Calculated properties

Calculations on orthorhombic ordered Si₀.₅Ge₀.₁₂₅Sn₀.₃₇₅ in Pmm2 ((010) in-plane biaxial strain of +1.6%) with GFN1-xTB (tight binding) yield an atomic volume of 26.1 A^3/atom.
With SG4, we obtain for orthorhombic Ga₆PNSb₄ in C222 an atomic volume of 23.4 A^3/atom.
With r2SCAN+D3(BJ), we obtain for In2Sc3P3N2 in C2/m an atomic volume of 16.8 A^3/atom.
With hybrid DFT (HSE06), we obtain for monoclinic ZnMg₄SSeTe₃ in Cm an atomic volume of 28.9 A^3/atom.